Computed values

When fluorine (F) (P63/m) (pressure: 1 GPa) is calculated with r2SCAN+D3(BJ), the mean atomic volume is 14.2 Å³/atom.
When B4AlSb3As2 (Imm2) is calculated with HSE06 hybrid DFT, the mean atomic volume is 17.9 Å³/atom.
When Sr3In2SnGe (Imm2) is calculated with BLYP, the mean atomic volume is 34.8 Å³/atom.
When ordered In0.25Ga0.25Al0.5N (R-3m) (-2% uniaxial strain parallel to [0001]) is calculated with r2SCAN meta-GGA, the mean atomic volume is 9.5 Å³/atom.
We ran PET-OMat-S (machine-learned potential) on ordered NaBeP0.5As0.5 (P-6m2) and found that its mean atomic volume is 18.2 Å³/atom.
When ordered Zr0.5Ti0.5NbN2 (Pmmm) is calculated with SevenNet-l3i5 (machine-learned potential), the mean atomic volume is 10.9 Å³/atom.
When NbAgCoNi3 (R3m) is calculated with BEEF-vdW, the mean atomic volume is 12.9 Å³/atom.
When PbZn3TeSe2S (Pm) is calculated with DFT-LDA, the mean atomic volume is 24.3 Å³/atom.